Computed values

formula & space group & functional & remark & result \\
\hline
trigonal NbPt$_{2}$S$_{2}$Se$_{4}$ & P3m1 & GFN1-xTB (tight binding) & without LO-TO splitting & highest Γ-point phonon frequency 271 cm^-1 \\
monoclinic ZnIn$_{2}$Te$_{2}$Se$_{2}$ & C2 & PBEsol & - & θ$_{D}$ from the mean sound velocity 184.4 K \\